Computed values

* monoclinic Rh2VTe6 (space group C2/m): r2SCAN+rVV10 4d-projected local density of states at the Fermi level per eV per rhodium atom 0.27, 3d-projected local density of states at the Fermi level per eV per vanadium atom 0.93, 5s-projected local density of states at the Fermi level per eV per tellurium atom 0.007, 5p-projected local density of states at the Fermi level per eV per tellurium atom 0.31
* tetragonal SrCrCuAs2 (space group I-4m2): DFT (r2SCAN) 4d-projected local density of states at the Fermi level per eV per strontium atom 0.22, 3d-projected local density of states at the Fermi level per eV per chromium atom 0.72, 3d-projected local density of states at the Fermi level per eV per copper atom 0.14, 4s-projected local density of states at the Fermi level per eV per arsenic atom 0.026, 4p-projected local density of states at the Fermi level per eV per arsenic atom 0.33
* rhombohedral Hf4ZnC2N (space group R-3m): DFT (r2SCAN) 5d-projected local density of states at the Fermi level per eV per hafnium atom 0.36, 3d-projected local density of states at the Fermi level per eV per zinc atom 0.013, 2p-projected local density of states at the Fermi level per eV per carbon atom 0.057, 2p-projected local density of states at the Fermi level per eV per nitrogen atom 0.087
* monoclinic CoRh6Pt (space group C2/m): DFT (r2SCAN) 3d-projected local density of states at the Fermi level per eV per cobalt atom 1.18, 4d-projected local density of states at the Fermi level per eV per rhodium atom 1.20, 5d-projected local density of states at the Fermi level per eV per platinum atom 0.94
* orthorhombic ScCrB4 (space group Pbam): DFT (r2SCAN) 3d-projected local density of states at the Fermi level per eV per scandium atom 0.085, 3d-projected local density of states at the Fermi level per eV per chromium atom 0.11, 2p-projected local density of states at the Fermi level per eV per boron atom 0.012
* orthorhombic VPN3 (space group Amm2): DFT (r2SCAN) 3d-projected local density of states at the Fermi level per eV per vanadium atom 0.51, 3p-projected local density of states at the Fermi level per eV per phosphorus atom 0.023, 2p-projected local density of states at the Fermi level per eV per nitrogen atom 0.038
* tetragonal CaNiGa3 (space group I4mm): DFT (r2SCAN) 3d-projected local density of states at the Fermi level per eV per calcium atom 0.36, 3d-projected local density of states at the Fermi level per eV per nickel atom 0.54, 4s-projected local density of states at the Fermi level per eV per gallium atom 0.049, 4p-projected local density of states at the Fermi level per eV per gallium atom 0.35
* orthorhombic BaSr3Ir (space group Cmcm): r2SCAN+rVV10 5d-projected local density of states at the Fermi level per eV per barium atom 0.68, 4d-projected local density of states at the Fermi level per eV per strontium atom 0.51, 5d-projected local density of states at the Fermi level per eV per iridium atom 0.15
* tetragonal CrFeAl (space group I4mm): DFT (r2SCAN) 3d-projected local density of states at the Fermi level per eV per chromium atom 0.90, 3d-projected local density of states at the Fermi level per eV per iron atom 0.76, 3p-projected local density of states at the Fermi level per eV per aluminum atom 0.15
* Y4In2O (space group P21/m): DFT (r2SCAN) 4d-projected local density of states at the Fermi level per eV per yttrium atom 0.37, 5s-projected local density of states at the Fermi level per eV per indium atom 0.010, 5p-projected local density of states at the Fermi level per eV per indium atom 0.30, 2p-projected local density of states at the Fermi level per eV per oxygen atom 0.027
* 4H-barium rhodate: DFT (r2SCAN) 5d-projected local density of states at the Fermi level per eV per barium atom 0.085, 4d-projected local density of states at the Fermi level per eV per rhodium atom 1.34, 2p-projected local density of states at the Fermi level per eV per oxygen atom 0.32
* tetragonal WPt6Au (space group P4/mmm): DFT (r2SCAN) 5d-projected local density of states at the Fermi level per eV per tungsten atom 0.72, 5d-projected local density of states at the Fermi level per eV per platinum atom 0.59, 5d-projected local density of states at the Fermi level per eV per gold atom 0.32